Calculated properties

With r2SCAN+rVV10, we obtain for SiCl4 adsorbed on graphite(0001) (coverage 0.77 per nm², intact) a deformation energy of the substrate of 0.00 eV, a molecular deformation energy on adsorption of 0.00 eV, an interaction term of the adsorption energy, with adsorbate and surface in their deformed geometries of -0.43 eV, a dispersion component of the adsorption energy from the nonlocal correlation functional of -0.32 eV, a zero-point energy change upon adsorption (ΔZPE) of 0.01 eV and a harmonic wavenumber of the highest-frequency adsorbate mode of 614 cm⁻¹.
Calculations on the reaction Si-H* + TiI4 → Si-TiI3* + HI on H-passivated Si(100)-2×1 with each dimer atom bonded to one H (cell footprint 1.18 nm²) with r2SCAN+rVV10 (remark: not checked against measurements) yield a reaction energy to the adsorbed products, relative to the separated reactants of 0.82 eV, a reaction energy between isolated reactants and isolated products of 1.08 eV and an energy cost of desorbing the volatile by-product of 0.26 eV.
With rev-vdW-DF2, we obtain for SiCl4 adsorbed on bare Pt(111) (coverage 0.94 per nm², reacted: split into SiCl3 (on Pt) and Cl (on Pt), 1 Si-Cl bond opened) (remark: the same calculation in r2SCAN+rVV10 missed its lab check; other products may be lower) an E_ads for reactive adsorption from the gas phase (negative if exothermic) of -1.48 eV.
Calculations on host Ga-O bond close to the interface of an amorphous Al2O3 film on amorphous In3GaZn2O8 (0.4 Å into the amorphous Al2O3 from interface 1, total charge 0, reaction: Ga-O + H2O → Ga-OH + H-O) with r2SCAN+rVV10 (remark: one path at one site in one model; may include a change elsewhere in the stack; not checked against measurements) yield an initial-state energy on the reaction path, measured from the bare neutral site and isolated H2O of -0.51 eV and a relative energy of the transition state (zero: separated neutral site and H2O gas molecule) of 0.43 eV.
Calculations on the metal with the most spin at an O vacancy (charge +1) in a-InZnO (In:Zn = 1:1) with LAK on r2SCAN geometries (remark: not checked against measurements; a learned potential made the glass; the isotropic part lacks core polarization; such forms are almost never the stable ones; most sites may ionize in a larger cell) yield an isotropic ¹¹⁵In hyperfine coupling (mean over 14 sites where that is In) of 2801 MHz, an isotropic part of the ¹¹⁵In hyperfine tensor (lowest across 14 sites where the atom concerned is In) of 1072 MHz, an A_iso(¹¹⁵In) (max. of 14 sites where that metal is In) of 5151 MHz, a scatter (1σ) of the isotropic ¹¹⁵In hyperfine coupling (over 14 sites where that is In) of 1264 MHz, an isotropic ¹¹⁵In hyperfine coupling (mean over the 10 sites where it's bonded to 4 O) of 3029 MHz and an isotropic ¹¹⁵In hyperfine coupling (mean over the 3 sites where it's bonded to 5 O) of 2300 MHz.
With HSE06, we obtain for N on O's site in amorphous In-Ga-Zn oxide (In:Ga:Zn = 1:3:2) (at an O site originally bonded to Ga at 1.85 Å, In at 2.06 Å, In at 2.12 Å, Zn at 2.47 Å) (remark: a learned potential made the glass; not checked against measurements, and a related check on crystals missed; the RPA puts such levels lower in energy; one site in one model) a (+/-) charge transition level below the CBM of 1.37 eV.
Calculations on the etch reaction YF3(s) + TMEDA(g) → YF3(TMEDA)(g) (TMEDA = tetramethylethylenediamine) of bulk solid YF3 (Pnma) with r2SCAN+rVV10 yield an overall reaction energy, normalised to the number of atoms removed of 2.48 eV.
Calculations on aqueous-phase NH2O⁻ attack cleaving the B–O linkage of a B(OH)2-OSi(OH)3 cluster representing borosilicate glass (1 M etchant, 3 more waters treated explicitly, associative channel) with r2SCAN-D4/SMD//B3LYP-D4 (remark: this method missed its lab check) yield a G(reactant complex) − G(separated reactants) at 25 °C of -43.0 kJ mol⁻¹, a Gibbs free energy change at 25 °C from the separated reactants to transition state 1 (B-O bond-forming step) of -11.8 kJ mol⁻¹, a Gibbs free energy change for forming the intermediate adduct from the separated reactants at 25 °C of -46.4 kJ mol⁻¹, a Gibbs energy at 25 °C of the second transition state, where the boron–oxygen bond breaks, referenced to infinitely separated reactants of -2.9 kJ mol⁻¹ and a Gibbs free energy of the product complex relative to the separated reactants at 25 °C of -13.1 kJ mol⁻¹.